Task: estimate the r2SCAN on r2SCAN+rVV10 geometries result for the reaction Si-O + HBr → Si-Br + H-O of one molecule with one Si-O bond in amorphous SiOCN with 11 at.% H (Si40O40N18C10H14 model) (attack on Si bonded to 2 O and 2 C, cleaving one typical 1.64 Å bond to O that bridges 2 Si at 120°) (remark: not checked against measurements; the glass is a bond-switching model).
Answer: pre-reactive complex energy relative to the separated reactants (free molecule and empty glass) 1.23 eV

Task: estimate the PBE0-D3(BJ) on r2SCAN+rVV10 geometries result for the reaction Zn-O + H2O → Zn-OH + H-O of one molecule with one Zn-O bond in amorphous ZnSnO3 (at one 2.06 Å bond picked as typical, with the attacked Zn bonded to 5 O, and the leaving O to 2 Sn and 2 Zn at angles of 104°, 109° and 110° to the bond) (remark: not checked against measurements; a learned potential made the glass; other bonds change too; the search is unsure in glasses with a metal; the energy may include a settling of the glass).
Answer: pre-reactive complex energy relative to the separated reactants (free molecule and empty glass) 0.99 eV

Q: What does PBE0-D3(BJ) on r2SCAN+rVV10 geometries give for the reaction Si-H + HBr → Si-Br + H2 of one molecule with one Si-H bond in Si40C44H60 model of a-SiC:H at 42 at% H (representative 1.48 Å bond, attacked Si with 1 H, 1 C and 2 Si neighbours, leaving H with 1 Si neighbours) (remark: not checked against measurements; the glass is a bond-switching model; other bonds change too; the molecule is no longer intact at the start; includes a lasting rearrangement of the glass)?
A: The pre-reactive complex energy relative to the separated reactants (free molecule and empty glass) is -0.30 eV.

Task: estimate the r2SCAN+rVV10 result for the reaction Ge-S + HCl → Ge-Cl + H-S of one molecule with one Ge-S bond in amorphous GeS2 network (one bond chosen as representative, 2.27 Å long, coordination 4 S at the attacked Ge and 2 Ge at the leaving S, angle at that S 82°) (remark: not checked against measurements; a learned potential made the glass).
Answer: pre-reactive complex energy relative to the separated reactants (free molecule and empty glass) -0.36 eV

Q: What does r2SCAN on r2SCAN+rVV10 geometries give for the reaction Ge-O + NH3 → Ge-NH2 + H-O of one molecule with one Ge-O bond in amorphous GeO2 network (d(Ge–O) = 1.76 Å for one typical bond, attacked Ge: O at 1.74, 1.75, 1.76, 1.77 Å, leaving O: 2 Ge, angle to the bond 126°) (remark: not checked against measurements; a learned potential made the glass; other bonds change too)?
A: The pre-reactive complex energy relative to the separated reactants (free molecule and empty glass) is -0.82 eV.

Q: What does r2SCAN on r2SCAN+rVV10 geometries give for the reaction Si-H + HCl → Si-Cl + H2 of one molecule with one Si-H bond in amorphous silicon nitride with excess silicon and 13 at.% incorporated H (SiN:H, simulated as Si52N56H16) (representative 1.48 Å bond, attacked Si with 1 H, 2 N and 1 Si neighbours, leaving H with 1 Si neighbours) (remark: not checked against measurements; the glass is a bond-switching model)?
A: The pre-reactive complex energy relative to the separated reactants (free molecule and empty glass) is 0.81 eV.

Task: estimate the rev-vdW-DF2 on r2SCAN+rVV10 geometries result for the reaction Si-OH + HBr → Si-Br + H2O of one molecule with one Si-OH bond in amorphous SiO2 (OH/Si = 1/6, modeled as Si36O75H6) (cleavage of one 1.61 Å bond chosen for a low-lying transition state, between an attacked Si bonded to 4 O and a leaving O bonded to 1 H and 1 Si with a bond angle of 125°) (remark: not checked against measurements; the glass is a bond-switching model).
Answer: pre-reactive complex energy relative to the separated reactants (free molecule and empty glass) -0.09 eV

Q: What does r2SCAN on r2SCAN+rVV10 geometries give for the reaction Nb-O + HF → Nb-F + H-O of one molecule with one Nb-O bond in amorphous Nb2O5 network (one bond chosen as representative, 2 Å long, coordination 6 O at the attacked Nb and 2 Nb at the leaving O, angle at that O 163°) (remark: not checked against measurements; a learned potential made the glass; other bonds change too; the search is unsure in glasses with a metal)?
A: The pre-reactive complex energy relative to the separated reactants (free molecule and empty glass) is -0.67 eV.

Q: What does rev-vdW-DF2 on r2SCAN+rVV10 geometries give for the reaction Si-CH3 + CH3OH → Si-OCH3 + CH4 of one molecule with one Si-CH3 bond in organosilica glass (SiCOH) with Si:CH3 = 3:1 (model composition Si30C10O55H30) (one site picked for a low-lying TS, d(Si–C) = 1.84 Å, attacked Si bound to 3 O + 1 C, leaving C to 3 H + 1 Si, ∠Si–C–X = 110°, 111°, 112°) (remark: not checked against measurements; the glass is a bond-switching model)?
A: The pre-reactive complex energy relative to the separated reactants (free molecule and empty glass) is -0.49 eV.

Q: What does r2SCAN on r2SCAN+rVV10 geometries give for the reaction Si-O + NH3 → Si-NH2 + H-O of one molecule with one Si-O bond in densified form of amorphous SiO2 (site selected for a low-lying product state, Si–O distance 1.63 Å, first shell of 4 O for the attacked Si and 2 Si for the leaving O, Si–O–Si = 138°) (remark: not checked against measurements; the glass is a bond-switching model; other bonds change too)?
A: The pre-reactive complex energy relative to the separated reactants (free molecule and empty glass) is 0.55 eV.

Task: estimate the rev-vdW-DF2 on r2SCAN+rVV10 geometries result for the reaction As-As + HCl → As-Cl + H-As of one molecule with one As-As bond in amorphous As2Se3 network (at one 2.53 Å bond picked for a low product, with the attacked As bonded to 2 Se and 1 As, and the leaving As to 1 Se and 2 As at angles of 85° and 95° to the bond) (remark: not checked against measurements; a learned potential made the glass).
Answer: pre-reactive complex energy relative to the separated reactants (free molecule and empty glass) 0.01 eV

Task: estimate the rev-vdW-DF2 on r2SCAN+rVV10 geometries result for the reaction Ge-Ge + H2 → Ge-H + H-Ge of one molecule with one Ge-Ge bond in amorphous GeSe network (at one 2.52 Å bond picked as typical, with the attacked Ge bonded to 4 Ge, and the leaving Ge to 2 Se and 2 Ge at angles of 85°, 114° and 120° to the bond) (remark: not checked against measurements; a learned potential made the glass).
Answer: pre-reactive complex energy relative to the separated reactants (free molecule and empty glass) 0.21 eV